First-principles data

Within GGA-PBEsol, L12 TiPd3 in Pm-3m (+2% biaxial strain in the (001) plane) is found to have a lowest q = 0 optical phonon frequency ν_opt (minus sign if imaginary) of 123.5 cm^-1.
Within GGA-PBEsol, Hg4 Se3 Sn1 Te2 in R3m is found to have a lowest q = 0 optical phonon frequency ν_opt (minus sign if imaginary) of 21.12 cm^-1.